DFT results

Task: estimate the r²SCAN result for interstitial F in amorphous In-Ga-Zn-O with an In:Ga:Zn atomic ratio of 1:4:1 (charge -1, as a fluoride ion, with F bonded to Ga at 2.02 Å, In at 2.11 Å) (remark: a learned potential made the glass).
Answer: maximum harmonic wavenumber ν̃_max of the defect atoms, host held fixed 409 cm^-1 and QTAIM charge of that F atom -0.79 e

Task: estimate the r²SCAN result for the O-site F dopant in amorphous InGaZnO (In/Ga/Zn = 5/1/6) (charge -1, as a fluoride ion, with two electrons trapped near it, with F bonded to In at 2.29 Å, In at 2.37 Å, In at 2.40 Å) (remark: a learned potential made the glass; the ion has left its site, so it's more like an interstitial near a neutral vacancy; in a larger cell the conduction band may take its electrons).
Answer: maximum harmonic wavenumber ν̃_max of the defect atoms, host held fixed 269 cm^-1 and QTAIM charge of that F atom -0.83 e

Task: estimate the r²SCAN result for amorphous gallium zinc oxide (1:1 Ga:Zn) with one O replaced by Cl (charge -1, as a chloride ion, with two electrons trapped near it, with Cl bonded to Zn at 2.43 Å, Zn at 2.52 Å, Zn at 2.56 Å, Zn at 2.64 Å) (remark: a learned potential made the glass; the ion has left its site, so it's more like an interstitial near a neutral vacancy).
Answer: maximum harmonic wavenumber ν̃_max of the defect atoms, host held fixed 229 cm^-1 and QTAIM charge of that Cl atom -0.67 e

Task: estimate the r²SCAN result for F on O's site in amorphous In-Ga-Zn oxide (In:Ga:Zn = 2:1:2) (charge +1, as a fluoride ion, with F bonded to Zn at 2.24 Å, In at 2.26 Å, In at 2.31 Å) (remark: a learned potential made the glass).
Answer: maximum harmonic wavenumber ν̃_max of the defect atoms, host held fixed 274 cm^-1 and QTAIM charge of that F atom -0.79 e

Task: estimate the r²SCAN result for O_i in a-InGaZnO4 (quench rate 270 K/ps) (charge -2, as an oxide ion, with O bonded to Ga at 1.86 Å, Zn at 1.98 Å, Zn at 2.17 Å, In at 2.33 Å) (remark: a learned potential made the glass).
Answer: maximum harmonic wavenumber ν̃_max of the defect atoms, host held fixed 581 cm^-1 and QTAIM charge of that O atom -1.32 e

Task: estimate the r²SCAN result for the O-site N dopant in amorphous InGaZnO (In/Ga/Zn = 4/1/1) (charge -1, as a nitride ion, with N bonded to Ga at 1.93 Å, Zn at 2.00 Å, In at 2.07 Å, In at 2.14 Å) (remark: a learned potential made the glass).
Answer: maximum harmonic wavenumber ν̃_max of the defect atoms, host held fixed 707 cm^-1 and QTAIM charge of that N atom -1.55 e

Task: estimate the r²SCAN result for the O-site F dopant in amorphous InGaZnO (In/Ga/Zn = 1/1/4) (charge -1, as a fluoride ion, with two electrons trapped near it, with F bonded to In at 2.12 Å, Zn at 2.16 Å) (remark: a learned potential made the glass; in a larger cell the conduction band may take its electrons).
Answer: maximum harmonic wavenumber ν̃_max of the defect atoms, host held fixed 350 cm^-1 and QTAIM charge of that F atom -0.81 e

Q: What does r²SCAN give for amorphous indium zinc oxide (1:2 In:Zn) with one O replaced by N (charge -1, as a nitride ion, with N bonded to Zn at 1.87 Å, Zn at 1.88 Å, Zn at 1.91 Å, Zn at 1.99 Å) (remark: a learned potential made the glass)?
A: The maximum harmonic wavenumber ν̃_max of the defect atoms, host held fixed is 668 cm^-1 and the QTAIM charge of that N atom is -1.49 e.

Q: What does r²SCAN give for interstitial fluorine in amorphous gallium zinc oxide (Ga:Zn = 1:5) (charge -1, as a fluoride ion, with F bonded to Zn at 1.95 Å, Zn at 2.02 Å, Zn at 2.21 Å) (remark: a learned potential made the glass)?
A: The maximum harmonic wavenumber ν̃_max of the defect atoms, host held fixed is 418 cm^-1 and the QTAIM charge of that F atom is -0.80 e.

Q: What does r²SCAN give for interstitial F in amorphous In-Ga-Zn-O with an In:Ga:Zn atomic ratio of 3:2:1 (charge -1, as a fluoride ion, with F bonded to Zn at 2.09 Å, In at 2.15 Å, In at 2.34 Å) (remark: a learned potential made the glass)?
A: The maximum harmonic wavenumber ν̃_max of the defect atoms, host held fixed is 380 cm^-1 and the QTAIM charge of that F atom is -0.79 e.

Task: estimate the r²SCAN result for F on O's site in amorphous Ga-Zn oxide (Ga:Zn = 2:1) (charge +1, as a fluoride ion, with F bonded to Ga at 1.94 Å, Ga at 2.20 Å) (remark: a learned potential made the glass).
Answer: maximum harmonic wavenumber ν̃_max of the defect atoms, host held fixed 383 cm^-1 and QTAIM charge of that F atom -0.81 e

Task: estimate the r²SCAN result for the O-site N dopant in amorphous InGaZnO (In/Ga/Zn = 1/1/2) (charge -1, as a nitride ion, with N bonded to Zn at 1.96 Å, Zn at 2.00 Å, In at 2.04 Å, In at 2.10 Å) (remark: a learned potential made the glass).
Answer: maximum harmonic wavenumber ν̃_max of the defect atoms, host held fixed 690 cm^-1 and QTAIM charge of that N atom -1.52 e

Q: What does r²SCAN give for amorphous indium gallium oxide (1:2 In:Ga) with one O replaced by F (charge -1, as a fluoride ion, with two electrons trapped near it, with F bonded to Ga at 1.80 Å) (remark: a learned potential made the glass; in a larger cell the conduction band may take its electrons)?
A: The maximum harmonic wavenumber ν̃_max of the defect atoms, host held fixed is 522 cm^-1 and the QTAIM charge of that F atom is -0.79 e.

Q: What does r²SCAN give for interstitial fluorine in amorphous indium zinc oxide (In:Zn = 1:1) (charge -1, as a fluoride ion, with F bonded to In at 2.02 Å, Zn at 2.05 Å) (remark: a learned potential made the glass)?
A: The maximum harmonic wavenumber ν̃_max of the defect atoms, host held fixed is 521 cm^-1 and the QTAIM charge of that F atom is -0.79 e.

Task: estimate the r²SCAN result for amorphous indium gallium oxide (1:5 In:Ga) with one O replaced by F (charge -1, as a fluoride ion, with two electrons trapped near it, with F bonded to Ga at 1.94 Å) (remark: a learned potential made the glass; in a larger cell the conduction band may take its electrons).
Answer: maximum harmonic wavenumber ν̃_max of the defect atoms, host held fixed 362 cm^-1 and QTAIM charge of that F atom -0.82 e

Q: What does r²SCAN give for the O-site F dopant in amorphous InGaZnO (In/Ga/Zn = 10/1/1) (charge +1, as a fluoride ion, with F bonded to Ga at 1.98 Å, Zn at 2.12 Å, In at 2.23 Å) (remark: a learned potential made the glass)?
A: The maximum harmonic wavenumber ν̃_max of the defect atoms, host held fixed is 402 cm^-1 and the QTAIM charge of that F atom is -0.80 e.

Q: What does r²SCAN give for interstitial O in amorphous In-Ga-Zn oxide (In:Ga:Zn = 3:1:1) (charge -2, as an oxide ion, with O bonded to In at 2.15 Å, In at 2.23 Å, In at 2.31 Å, In at 2.39 Å) (remark: a learned potential made the glass)?
A: The maximum harmonic wavenumber ν̃_max of the defect atoms, host held fixed is 453 cm^-1 and the QTAIM charge of that O atom is -1.31 e.

Task: estimate the r²SCAN result for amorphous indium zinc oxide (5:1 In:Zn) with one O replaced by F (charge -1, as a fluoride ion, with two electrons trapped near it, with F bonded to In at 2.16 Å, In at 2.18 Å, In at 2.57 Å) (remark: a learned potential made the glass; in a larger cell the conduction band may take its electrons).
Answer: maximum harmonic wavenumber ν̃_max of the defect atoms, host held fixed 414 cm^-1 and QTAIM charge of that F atom -0.82 e

Q: What does r²SCAN give for F on O's site in amorphous In-Ga oxide (In:Ga = 2:1) (charge -1, as a fluoride ion, with two electrons trapped near it, with F bonded to Ga at 1.84 Å, In at 2.26 Å) (remark: a learned potential made the glass; in a larger cell the conduction band may take its electrons)?
A: The maximum harmonic wavenumber ν̃_max of the defect atoms, host held fixed is 502 cm^-1 and the QTAIM charge of that F atom is -0.81 e.

Task: estimate the r²SCAN result for F on O's site in amorphous In-Ga-Zn oxide (In:Ga:Zn = 4:2:3) (charge -1, as a fluoride ion, with two electrons trapped near it, with F bonded to Ga at 2.01 Å, In at 2.30 Å, In at 2.32 Å) (remark: a learned potential made the glass; in a larger cell the conduction band may take its electrons).
Answer: maximum harmonic wavenumber ν̃_max of the defect atoms, host held fixed 363 cm^-1 and QTAIM charge of that F atom -0.81 e

Q: What does r²SCAN give for interstitial O in amorphous In-Ga-Zn-O with an In:Ga:Zn atomic ratio of 5:1:3 (charge -2, as an oxide ion, with O bonded to Ga at 2.02 Å, Zn at 2.03 Å, Zn at 2.13 Å, In at 2.16 Å) (remark: a learned potential made the glass)?
A: The maximum harmonic wavenumber ν̃_max of the defect atoms, host held fixed is 530 cm^-1 and the QTAIM charge of that O atom is -1.29 e.

Task: estimate the r²SCAN result for interstitial F in amorphous In-Ga-Zn-O with an In:Ga:Zn atomic ratio of 1:2:1 (charge -1, as a fluoride ion, with F bonded to Ga at 2.18 Å, In at 2.19 Å, Zn at 2.49 Å) (remark: a learned potential made the glass).
Answer: maximum harmonic wavenumber ν̃_max of the defect atoms, host held fixed 347 cm^-1 and QTAIM charge of that F atom -0.81 e

Task: estimate the r²SCAN result for N on O's site in amorphous In-Zn oxide (In:Zn = 1:3) (charge -1, as a nitride ion, with N bonded to Zn at 1.91 Å, Zn at 1.92 Å, Zn at 1.96 Å, In at 2.05 Å) (remark: a learned potential made the glass).
Answer: maximum harmonic wavenumber ν̃_max of the defect atoms, host held fixed 716 cm^-1 and QTAIM charge of that N atom -1.46 e

Task: estimate the r²SCAN result for interstitial oxygen in amorphous indium gallium oxide (In:Ga = 3:1) (charge -2, as an oxide ion, with O bonded to In at 2.12 Å, In at 2.12 Å, In at 2.21 Å, In at 2.29 Å) (remark: a learned potential made the glass).
Answer: maximum harmonic wavenumber ν̃_max of the defect atoms, host held fixed 531 cm^-1 and QTAIM charge of that O atom -1.28 e